Calculated properties

Calculations on Pb2MgSnS4 [R-3m] with DFT-r2SCAN yield a volume of 23.9 Å³ per atom.

With DFT (LDA), we obtain for orthorhombic Ba₄NiAgO₈ [No. 65] a DOS within ~0.4 eV of EF of 0.841 states/eV per atom, a degree of spin polarisation around EF of -18.48 % and a largest single-site spin moment (m_max) of 0.329 μB.

Calculations on SC16 GaAs with DFT-PBEsol yield a Hill shear modulus of 44.15 GPa, a modulus of elasticity (Hill average) of 108.9 GPa, an elastic constant C11 of 123.6 GPa, an elastic constant C12 of 40.47 GPa, an elastic constant C44 of 45.95 GPa and a Poisson's ratio (Voigt–Reuss–Hill average) of 0.234. In experiments on GaAs (F-43m), the shear modulus is 48.7 GPa, the Young's modulus is 117 GPa and the Poisson's ratio is 0.24.

With DFT-r2SCAN, we obtain for tetragonal AlSe [No. 139] a formation energy of -0.62 eV atom⁻¹.